In2Al3P2As3 [R3m], (11-20) surface, 6.1 Å film / GGA-PBEsol / electron affinity 4.9 eV
ordered Ga0.8Al0.2As [Imm2, #44], (100)-oriented surface, film 8.1 angstroms in thickness / HSE06@PBE / electron affinity 3.8 eV
MgSiN2 [P3m1], (11-20) surface, 6.2 Å film / PBE0@PBE / electron affinity 2.4 eV
ordered Sn0.5Ge0.5Se2 [C2/m, #12], freestanding sheet, N = 2 layers / DFT-LDA / electron affinity 5.7 eV
ordered In0.5Ga0.5S0.5Se0.5 [R3m, #160], freestanding sheet, 1-layer slab / r2SCAN+D4 (remark: doubtful) / electron affinity 4.3 eV
BiTaTe4 [Pmn21], (100) surface, 3.9 Å film / GGA-PBEsol / electron affinity 3.7 eV
CoC2N2S2 [C2/m], sheet, 1 layer / r2SCAN+rVV10 (remark: doubtful) / electron affinity 5.2 eV
ordered PbSe0.8Te0.2 [C2/m, #12], (100)-oriented surface, film 12.6 angstroms in thickness / GGA-PBEsol / electron affinity 4.0 eV
Ga5P2As3 [Imm2], (100) surface, 7.9 Å film / r2SCAN meta-GGA / electron affinity 4.0 eV
ferroelectric orthorhombic HfO2, (010)-oriented surface, film 15.1 angstroms in thickness / GGA-PBE / electron affinity 3.4 eV [measured: HfO2 (phase not stated): electron affinity 2.7 eV]
Ga4Al2Se5S, freestanding sheet / PBE0@PBE (remark: doubtful) / electron affinity 3.1 eV
ilmenite-type LiNbO3 [R-3], (0001) surface, 4.7 Å film / HSE06@PBE / electron affinity 1.8 eV [measured: LiNbO3 (R3c): electron affinity 1.5 eV]
tetradymite (Bi2Te2S), freestanding sheet, N = 2 layers / r2SCAN+D3(BJ) / electron affinity 4.5 eV
ordered ZnSe0.2Te0.8 [R3m, #160], (11-20)-oriented surface, film 4.2 angstroms in thickness / WC / electron affinity 2.8 eV
WSSe [P-3m1, #164], freestanding sheet, N = 2 layers / GGA-PBE / electron affinity 3.4 eV
ordered In0.5Al0.5P0.5Sb0.5 [P3m1, #156], (11-20)-oriented surface, film 8.5 angstroms in thickness / GGA-PBE / electron affinity 3.9 eV
GeSe, sheet / MS2 / electron affinity 3.4 eV
Bi2Pb2Te5 [Cm, #8], (010)-oriented surface, film 9.5 angstroms in thickness / HSE06@PBE (remark: doubtful: the step to a band edge, which was taken from another method's bands, may not hold here) / electron affinity 4.4 eV
ordered LiCl0.75Br0.25 [C2/m, #12], (010)-oriented surface, film 3.6 angstroms in thickness / GGA-PBE / electron affinity 2.0 eV
ordered In0.2Ga0.4Al0.4Sb [R3m, #160], (11-20)-oriented surface, film 4.5 angstroms in thickness / GGA-PBE / electron affinity 3.8 eV
α-quartz SiO2 [P3_221, #154], (0001)-oriented surface, film 5.5 angstroms in thickness / DFT-LDA / electron affinity 5.2 eV [measured: SiO2 (amorphous): electron affinity 0.9 eV (300 K, approximate)]
Ge2CO2 [I-4m2], sheet, 1 layer / PBEsol+D3(BJ) / electron affinity 5.8 eV
SnF4 [I4/mmm, #139], freestanding sheet, 1-layer slab / PBE+D3(BJ) / electron affinity 6.8 eV
BN [F-43m], (110) surface, 7.6 Å film / GGA-PBEsol / electron affinity 4.3 eV [measured: BN (cubic, F-43m): electron affinity -0.3 eV]